Computed values

formula & case & functional & remark & result \\
\hline
1 ML H(fcc)/Ru(0001) & Si atom (bonded to 4 H, and to 3 Ru of the surface) of intact adsorbed SiH3, adsorption density 0.99 nm⁻² & r2SCAN+rVV10 & a bond of the surface opens & smallest bonded Si–H distance 1.49 angstrom; longest Si–H bond length 1.71 angstrom; minimum Si–Ru bond distance to the substrate 2.42 angstrom; Si-Ru bond length to surface (max) 2.92 angstrom; height relative to the topmost heavy atom of the surface before adsorption 2.2 angstrom \\
bare Co(0001) & Si atom (bonded to 2 H, and to 3 Co of the surface; one of 2 alike) of intact adsorbed Si2H6, coverage 1.19 per nm² & r2SCAN+rVV10 & partly dissociated, with a bond stretched by over 18%; at best metastable, as a reacted form is lower & smallest bonded Si–H distance 1.48 angstrom; longest Si–H bond length 1.70 angstrom; minimum Si–Co bond distance to the substrate 2.23 angstrom; Si-Co bond length to surface (max) 2.27 angstrom; height relative to the topmost heavy atom of the surface before adsorption 1.8 angstrom \\
pristine anatase TiO$_2$(101) & Si atom (in H2ISi; bonded to 2 H and I, and to O of the surface) of reacted SiH2I2 (split into H2ISi (on O and Ti) and I (on Ti)), adsorption density 0.86 nm⁻² & r2SCAN+rVV10 & other products may be lower & smallest bonded Si–H distance 1.47 angstrom; longest Si–H bond length 1.49 angstrom; Si–I bond length 2.48 angstrom; Si–O bond length to the surface 1.63 angstrom; height relative to the topmost heavy atom of the surface before adsorption 1.5 angstrom \\
pristine NiSi(010) in the Pnma setting with b as the smallest lattice parameter & Si atom (bonded to 2 H and 2 N, and to 2 Ni of the surface) of intact adsorbed SiH2(NHtBu)2, adsorption density 0.44 nm⁻² & r2SCAN+rVV10 & the thin slab distorts; the surface is metastable, as it has a lower form & smallest bonded Si–H distance 1.61 angstrom; longest Si–H bond length 1.68 angstrom; smallest bonded Si–N distance 1.70 angstrom; longest Si–N bond length 1.89 angstrom; minimum Si–Ni bond distance to the substrate 2.24 angstrom; Si-Ni bond length to surface (max) 2.32 angstrom \\